| Formula | Space group | System | Theory | net magnetic moment of the defect with charge +1 [Bohr magnetons] | net magnetic moment of the defect with charge 0 [Bohr magnetons] |
|---|---|---|---|---|---|
| tungstenite (tungsten(IV) sulfide) | P6₃/mmc | complex of a sulfur vacancy and a hydrogen interstitial | HSE06 | 0 | 1 |